DFT results

* V_O near the SiO$_{2}$/Si(001) interface, 0.0 Å into the Si from interface 1, total charge 0, reaction: among the atoms of Si-Si + HCl, a step that breaks Si-Si and Cl-H and forms Si-H, Si-H and Si-Cl: hybrid DFT (HSE06) (remark: one path at one site in one model; not checked against measurements) energy of the initial state relative to the neutral site alone and HCl in the gas 0.95 eV, energy of the final state relative to the neutral site alone and HCl in the gas 1.58 eV
* amorphous In-Zn oxide (In:Zn = 1:5), O atom (bonded to 2 In and 1 Zn; to 2 In and 2 Zn without the defect; 3.16 Å from the defect) at interstitial H (charge -1; as H on metal; nearest metals Zn at 1.7 Å, In at 1.9 Å, In at 2.8 Å, Zn at 2.8 Å and Zn at 2.9 Å): DFT (r2SCAN) (remark: not checked against measurements; a learned potential made the glass; usually not the lowest form at this charge; without the cell's charged background, about 0.2 eV higher per unit of positive charge; with the core hole its sign may differ) initial-state O 1s binding-energy shift (relative to its element's mean in the defect-free film) -0.55 eV, initial-state O 1s binding-energy shift (relative to the same atom without the defect) 0.01 eV
* product adduct in the gas-phase ligand-exchange reaction of NbH$_{3}$F$_{2}$ with AlH$_{3}$ to give NbH$_{4}$F and AlH$_{2}$F, singlet: PBE0-D3(BJ)//ωB97X-D3(BJ) (remark: not checked against measurements) enthalpy at 298 K relative to the separated reactants -151.5 kJ/mol
* the reaction Rh(CH2CHCHCH2)(Cp)* → Rh(CH2CHCHCH2)* + (Cp)* on Rh(111) precovered with 10.2 O per nm², 1.57 nm² cell: optB88-vdW//rev-vdW-DF2 (remark: the same calculation in rev-vdW-DF2 missed its lab check on clean surfaces' barriers; the saddle has no imaginary mode on a rigid slab) energy of the transition state relative to the gas-phase reactant -1.49 eV, energy of the transition state less that on the clean surface, both relative to the gas 1.33 eV